Compound  Space group  Method  Result
BaPd2SnS4  C2  DFT (r2SCAN)  E_g (r2SCAN, no SOC) 0.82 eV
rhombohedral Mg2SeS  R-3m  hybrid DFT (HSE06)  calculated minimum vertical gap between the valence and conduction bands 3.71 eV; calculated electronic band gap E_g with SOC included 2.75 eV; calculated SOC-corrected minimum direct gap 3.60 eV
NaLuCr2O8  I-4m2  DFT (r2SCAN)  valence-band hole effective mass within the ab plane 4.3 m0; hole mass parallel to the c-axis 10 m0
CaNi2Rh3  P6/mmm  DFT (r2SCAN)  plasma energy ħω_p 4.97 eV; rms band velocity at the Fermi level 3.82 ×10⁵ m/s; ρλ 8.38 ×10⁻¹⁶ Ω m²; lowest Drude plasma frequency 4.27 eV; maximum plasma energy ħω_p 5.29 eV; ρ_0λ along the best axis 8.01 ×10⁻¹⁶ Ω m²
monoclinic Zn3Ir2Y2  C2/m  DFT (r2SCAN)  N(E_F) 0.46 per eV per atom
Y2Ni4Ge3Sb  P-4m2  DFT (r2SCAN)  distance between the nearest nickel and germanium atoms 2.33 angstrom; distance between the nearest nickel and antimony atoms 2.46 angstrom; distance between the nearest yttrium and nickel atoms 3.07 angstrom
tetragonal CuRh4Mg5  P4/mmm  DFT (r2SCAN)  Rh 4d PDOS per atom integrated over occupied states 8.9; DOS-weighted average of E − E_F over occupied Rh 4d states -1.80 eV; Cu 3d PDOS per atom integrated over occupied states 9.9; DOS-weighted average of E − E_F over occupied Cu 3d states -3.19 eV
SrPuGeO5  C2/c  DFT (r2SCAN)  m_e* at 4° from c 4.2 m0; m_e* at 4° from the (100) plane normal 9.6 m0
tetragonal Bi2Ti2SrO  P4/mmm  DFT (r2SCAN)  distance between the nearest titanium and oxygen atoms 2.05 angstrom; distance between the nearest titanium and bismuth atoms 2.96 angstrom; distance between the nearest strontium and bismuth atoms 3.52 angstrom
tetragonal Ga2Ta  I41/amd  DFT (r2SCAN)  unscreened Drude ħω_p 3.24 eV; minimum unscreened ħω_p over polarizations 2.35 eV; energy of the lowest-lying plasmon 18.02 eV; solar energy absorption of an opaque layer 44 %; visible light transmittance of a 10 nm film 19 %; hyperbolic bandwidth 0.00 eV
tetragonal Al2BiSe4  P4/nnc  DFT (r2SCAN)  E_g (r2SCAN, no SOC) 2.69 eV
trigonal In7HfMg4  P-3m1  DFT (r2SCAN)  hyperbolic bandwidth 0.13 eV; average interband ε₂ between 800 and 2500 nm 81